Calculated properties

We ran r2SCAN+rVV10 on C6H8AuCl5N4 in C2/c and found that its shear modulus is 6.0 GPa, its elastic modulus (E) is 16.3 GPa, its transverse contraction ratio is 0.37, its density ρ is 2.61 g/cc, its K is 16.6 GPa and its Ranganathan–Ostoja-Starzewski anisotropy index is 5.7.
When Cs2In6Ge3Te14 in P-3m1 is calculated with r2SCAN+rVV10 shifted to the HSE06 gap, the computed excess of the optical onset over the energy gap is 0.78 eV, the lowest photon energy with direct absorption coefficient α_dir ≥ 10 μm⁻¹ is 2.58 eV, the direct absorption coefficient at 589 nm is 2.9 per μm and the η_max of an ideal 0.5 μm thick solar cell (direct transitions only) is 15.5 %.
We ran r²SCAN on V6Fe5Ru in Immm and found that its average Bader charge of V is 0.85 e, its average Bader charge of Fe is -0.72 e and its average Bader charge of Ru is -1.51 e.
When Ta2Co21B6 in Fm-3m is calculated with r²SCAN, the density of states at the Fermi energy is 0.72 per eV per atom.
When SrAsS3 in P1 is calculated with r2SCAN+rVV10, the As 4s PDOS per atom integrated over occupied states is 1.6, the As 4s-band center vs. VBM (occupied states) is -11.57 eV, the As 4p PDOS per atom integrated over occupied states is 2.8, the S 3p PDOS per atom integrated over occupied states is 4.8 and the S 3p-band center vs. VBM (occupied states) is -2.02 eV.
When V4W2Al3 in P-1 is calculated with r²SCAN, the Fermi-level DOS including spin-orbit effects is 0.54 per eV per atom and the E_coh (SOC) is 5.10 eV atom⁻¹.
We ran r2SCAN+rVV10 on Y6PtI10 in P-1 and found that its closest Y–Pt contact distance is 2.71 angstrom and its closest Y–I contact distance is 3.02 angstrom.
When Mg2AgAu4Sn in R-3m is calculated with r²SCAN, the atomic volume is 18.3 Å³/atom.
When NaLaPo2 in R-3m is calculated with r2SCAN+rVV10, the in-plane (ab) electron effective mass is 0.50 mₑ and the electron effective mass along [001] is 0.56 mₑ.
When Ca2AuAl3 in P6_3/mmc is calculated with r²SCAN, the atomic volume is 20.5 Å³/atom.
We ran r²SCAN on Ba2CuGe2Si in Fmmm and found that its real relative permittivity (n² − k²) at 633 nm is 7.5 and its Im(ε) at 633 nm is 14.
We ran r²SCAN on Ca2NbN3 in C2/c and found that its magnitude of CQ(Nb) is 107 MHz and its maximum niobium nuclear quadrupole resonance (NQR) frequency is 17.8 MHz.
When La4AuIn3 in P4/mmm is calculated with r²SCAN, the spectral width of the indefinite-permittivity range is 0.00 eV and the average interband dielectric loss factor ε″ over the 800–2500 nm band is 36.
We ran r2SCAN+U on TlMnF6 in P-1 and found that its magnitude of the Mn spin magnetic moment with spin-orbit coupling is 3.29 Bohr magnetons.
When BaAg2TiSe3S in P1 is calculated with r2SCAN+rVV10, the shear modulus is 14.8 GPa, the elastic modulus (E) is 39.5 GPa, the transverse contraction ratio is 0.34, the density ρ is 5.35 g/cc, the K is 39.5 GPa and the Ranganathan–Ostoja-Starzewski anisotropy index is 0.59.
When CeIrAl4Si2 in P4/mmm is calculated with r²SCAN, the logarithmic volume derivative of the magnetic moment is 0.94 and the K is 107 GPa.
We ran r²SCAN on SrCo2Ga9 in P6/mmm and found that its ρλ product along the least favorable axis is 37.8 ×10⁻¹⁶ Ω m².
We ran r²SCAN on Sr2CuAu4Ge3 in P-4m2 and found that its average Bader charge of Sr is 1.45 e, its average Bader charge of Cu is 0.12 e, its average Bader charge of Au is -0.83 e and its average Bader charge of Ge is 0.11 e.
When TiFe3 in P4/mmm is calculated with r²SCAN, the atomic volume is 12.4 Å³/atom.
We ran HSE06 on Rb2AgNp3S8 in P1 and found that its computed Eg^dir is 0.89 eV.
We ran r²SCAN on La2CoRuSi2 in P-4m2 and found that its average Bader charge of La is 1.21 e, its average Bader charge of Co is -0.45 e, its average Bader charge of Ru is -1.19 e and its average Bader charge of Si is -0.39 e.
We ran r²SCAN on Ba8Ni3Si43 in R32 and found that its orbital-resolved DOS at EF for Ba 5d (eV⁻¹ per Ba atom) is 0.32, its orbital-resolved DOS at EF for Ni 3d (eV⁻¹ per Ni atom) is 0.14 and its orbital-resolved DOS at EF for Si 3p (eV⁻¹ per Si atom) is 0.15.
We ran r²SCAN on Mg2RhSn2 in C2/m and found that its average Bader volume of Mg is 7.2 Å³, its average Bader volume of Rh is 29.2 Å³ and its average Bader volume of Sn is 31.8 Å³.
We ran r²SCAN on Mg6RhIn2 in P-62m and found that its bulk modulus B0 is 53 GPa.
We ran r2SCAN+rVV10 on KLiAl2Cl8 in R-3 and found that its average Bader charge of K is 0.90 e, its average Bader charge of Li is 0.92 e, its average Bader charge of Al is 2.46 e and its average Bader charge of Cl is -0.84 e.
When Ti2CoIn in P4/mmm is calculated with r²SCAN, the closest Ti–Co contact distance is 2.63 angstrom and the closest Ti–In contact distance is 2.93 angstrom.
We ran r²SCAN on NaHgPO4 in Cmcm and found that its 11 component of the elastic stiffness tensor in Voigt notation is 111 GPa, its 12 component of the elastic stiffness tensor in Voigt notation is 29.8 GPa, its 13 component of the elastic stiffness tensor in Voigt notation is 44.5 GPa, its 22 component of the elastic stiffness tensor in Voigt notation is 100 GPa, its 23 component of the elastic stiffness tensor in Voigt notation is 64.8 GPa and its 33 component of the elastic stiffness tensor in Voigt notation is 293 GPa.
We ran r2SCAN+rVV10 on HgGeF3 in P-1 and found that its atomic volume is 18.6 Å³/atom.
When La3Ti2TaO11 in Pmc2_1 is calculated with r²SCAN, the average Bader volume of La is 18.0 Å³, the average Bader volume of Ti is 6.9 Å³, the average Bader volume of Ta is 9.0 Å³ and the average Bader volume of O is 13.2 Å³.
When Mg5HfRh6 in Cmmm is calculated with r²SCAN, the Fermi-level DOS including spin-orbit effects is 0.38 per eV per atom and the E_coh (SOC) is 4.50 eV atom⁻¹.
We ran r²SCAN on AgCd2PuO6 in R3 and found that its net magnetization is 0.00 μ_B/atom.
When Ti2Te3 in P-1 is calculated with r2SCAN+rVV10, the net magnetization is 0.00 μ_B/atom.